Crystal; Space group; System; Functional; Result
NaBeN; Cmce; -; PBEsol; "Voigt–Reuss–Hill shear modulus 38.04 GPa; Young's modulus (Voigt–Reuss–Hill average) 98.10 GPa; νH 0.290; isotropic aggregate VP 7.407 km/s; speed of sound (shear waves, polycrystal) 4.030 km/s"
BaAl2Te4; I422; -; PBEsol; "elastic stiffness coefficient c33 63.28 GPa; elastic stiffness coefficient c44 19.09 GPa; νH 0.244; isotropic aggregate VP 3.101 km/s; speed of sound (shear waves, polycrystal) 1.805 km/s; elastic Debye temperature θD 184.1 K"
SrSnBr4; P2/m; -; rVV10; mean atomic volume 35 A^3/atom
La2Pt; I4/mcm; on the lattice of La2Ni; HSE06; calculated Eg 0.0 eV
zinc-blende carborundum; -; +1% biaxial strain in the (111) plane; MACE-MPA-0 (machine-learned potential); "strain energy 3.704 meV atom⁻¹; mean in-plane stress (negative in compression) 5.543 GPa"
SrMgNH; R3m; -; PBEsol; "lowest zone-center optical phonon frequency (negative if imaginary) 167.9 cm-1; relative permittivity εr (electronic contribution, averaged over directions) 6.157; static refractive index n(0) averaged over directions 2.481"
MgTiGa2; P4/mmm; +0.8% uniaxial strain along [001]; PET-OMAD-S (machine-learned potential); mean atomic volume 16 A^3/atom
ScAl2CNO; R-3m; +1.5% uniaxial strain along [11-20]; r²SCAN+rVV10; "strain energy 2.599 meV atom⁻¹; σ (uniaxial, tension positive) 4.978 GPa"
Ca4Te3O; Pm-3m; -; LDA; calculated Eg 1.3 eV
SnF3; Fm-3m; -; HSE06; calculated Eg 4.1 eV
Na2TlInBr4; P2/m; -1.5% uniaxial strain along [100]; r2SCAN; "strain energy 0.355 meV atom⁻¹; σ (uniaxial, tension positive) -0.241 GPa"
MgZnI2; P63/mmc; -; HSE06+BSE; "lowest direct exciton binding energy 0.736 eV; lowest optically allowed excitonic transition energy 2.093 eV"